[PW91] PbBi [P4/mmm], -1% biaxial strain in the (110) plane: DOS within ~0.2 eV of EF = 0.518 states/eV per atom, average Fermi velocity = 11.14 10⁵ m/s
[PBEsol] diniobium carbide (Nb2C) [P-3m1]: DOS within ~0.2 eV of EF = 0.484 states/eV per atom, average Fermi velocity = 2.996 10⁵ m/s
[PBE] TaNbS2F4 [P4/mmm], -3% uniaxial strain along [100]: DOS within ~0.2 eV of EF = 0.412 states/eV per atom
[optB88-vdW] rutile iridium oxide: DOS within ~0.2 eV of EF = 0.506 states/eV per atom
[r2SCAN] B2 NiAl [Pm-3m]: DOS within ~0.2 eV of EF = 0.400 states/eV per atom, average Fermi velocity = 7.226 10⁵ m/s
[PBE] PbC6 [P6/mmm]: DOS within ~0.2 eV of EF = 0.234 states/eV per atom
[RPBE] silver (Ag) [Fm-3m] (remark: doubtful): DOS within ~0.2 eV of EF = 0.276 states/eV per atom
[rev-vdW-DF2] Ag2CuIn [P3m1], +1.5% biaxial strain in the (0001) plane (remark: doubtful: the k-mesh, or the interpolation on it, may be too coarse): DOS within ~0.2 eV of EF = 0.307 states/eV per atom